{"formula": "O substituting for one Co atom at a depth of 4.3 Å in Co/Si-terminated CoSi(100)", "case": "O displaced from the lattice site after relaxation", "xc": "BEEF-vdW on rescaled rev-vdW-DF2 geometries", "remark": "the same calculation in rev-vdW-DF2 missed its lab check on pure metals; the clean slab may be magnetic", "substitution energy (O taken from gaseous H2O minus H2, Co returned to ferromagnetic solid Co) [eV]": 3.25}
{"formula": "substitutional Zn on one Al site 5.8 Å below the Al-terminated RuAl(100) surface", "xc": "r2SCAN+rVV10 on rescaled rev-vdW-DF2 geometries", "remark": "the same calculation in rev-vdW-DF2 missed its lab check on pure metals", "substitution energy (Zn taken from solid Zn, Al returned to solid Al) [eV]": 1.82}
{"formula": "Ag_Si defect in the topmost plane of the Si-terminated (10-12) surface of TaSi2", "xc": "r2SCAN+rVV10 on rescaled rev-vdW-DF2 geometries", "remark": "the same calculation in rev-vdW-DF2 missed its lab check on pure metals", "substitution energy (Ag taken from solid Ag, Si returned to solid Si) [eV]": 1.79, "segregation energy (from the like site 4.2 Å deep, negative if this site is favored) [eV]": -0.73}
{"formula": "stepped Rh(211) with one Rh atom at a depth of 2.2 Å replaced by Ag", "xc": "RPBE on rescaled rev-vdW-DF2 geometries", "remark": "the same calculation in rev-vdW-DF2 missed its lab check on pure metals", "substitution energy (Ag taken from solid Ag, Rh returned to solid Rh) [eV]": 1.00, "segregation energy (from the like site 4.5 Å deep, negative if this site is favored) [eV]": -0.17}